Computed values

r2SCAN predicts that CaTiSeO6 in P312, #149 has a bulk modulus of 119 GPa.

Measurements on NbO2 (tetragonal, I41/a) find a shear modulus of 97.19 GPa (296 K, Hill average from single-crystal constants, ultrasonic pulse), a Poisson's ratio of 0.319 (296 K, Hill average from single-crystal constants, ultrasonic pulse) and a longitudinal speed of sound of 7.832 km/s (296 K, Hill average from single-crystal constants, ultrasonic pulse). PBEsol gives NbO2 in I41/amd, #141 a density of states within about 0.2 eV of the Fermi level of 0.248 states/eV per atom, a shear modulus (Hill average) of 103.4 GPa, a Young's modulus (Hill average) of 264.7 GPa, an energy relative to the I41/a structure of 19.05 meV/atom, a Poisson's ratio (Hill average) of 0.280 and a longitudinal speed of sound in a polycrystal of 7.547 km/s.

rev-vdW-DF2 gives TiMo2Se6 in P3m1, #156 (shear strain of +3.6% between the [1-100] and [11-20] directions) an energy relative to the unstrained cell of 4.404 meV/atom and a shear stress of 1.921 GPa.

rigid-ion Morse (force field) predicts that BaMg2Si2O7 in C2/c, #15 (biaxially strained by +1.5% in the (001) plane) has a lowest optical phonon at the zone centre (negative if imaginary) of 52.46 cm⁻¹.

HISS gives AmCl2 in P21/c, #14 a largest spin moment on one atom of 6.550 μB.

rev-vdW-DF2 predicts that W2Re3S6Se4 in Cm, #8 (under an applied pressure of 2 GPa) has a volume of 18.2 Å³ per atom.

HSE06 gives ordered Hg0.5Zn0.5S0.5Se0.5 in P63mc, #186 a formation energy of -0.56 eV per atom.

MACE-MPA-0 (machine-learned potential) predicts that Mg3SiO in Pm-3m, #221 has a formation energy of -1.03 eV per atom.

r2SCAN+D3(BJ)-ATM gives thiourea (CH4N2S) phase VI in Pnma, #62 (under an applied pressure of 4 GPa) a volume of 8.8 Å³ per atom.

SOGGA11 predicts that PdNi3Au3In3 in P3m1 has a formation energy of -0.17 eV per atom.

PBEsol gives Ti3Co5Al2 in P4/mmm, #123 (biaxially strained by -1.2% in the (001) plane) a strain normal to the (001) plane of 1.334 %.

mTASK gives BaBi2PdO5 in P4/mbm, #127 (remark: doubtful) an electron effective mass of 2.89 electron masses.